First-principles data

| formula | space group | functional | bulk modulus [GPa] |
|---|---|---|---|
| CaV3Sb4 | No. 69 | GGA-PBEsol | 79 |
| CsY3Hf2O9 | No. 166 | r2SCAN+rVV10 | 127 |
| cubic RbTaO3 | - | r²SCAN | 205 |
| Ir3AuSn4 | No. 14 | r²SCAN | 149 |
| Cs2AgBiSe3 | P213 | r2SCAN+rVV10 | 17 |
| KNi2Al2SbSi2O12 | No. 5 | r2SCAN+U | 63 |
| Mg3HfTi5O3N6 | C2/m | r²SCAN | 235 |
| Sc4SnS3 | No. 58 | r²SCAN | 87 |
| chalcopyrite ZnGeN2 | - | r²SCAN | 187 |
| YZr5N8 | No. 82 | r²SCAN | 200 |
| CeSmN2 | No. 166 | r²SCAN | 142 |
| Rb10K9In(N3)20 | No. 1 | r2SCAN+rVV10 | 25 |
| K2BiSbTe4 | No. 166 | r²SCAN | 28 |
| Mg3RuW4O16 | No. 13 | r2SCAN+U | 166 |
| D024 ZrPd3 | - | r²SCAN | 187 |
| RbNbMo2Se6 | No. 189 | r2SCAN+rVV10 | 39 |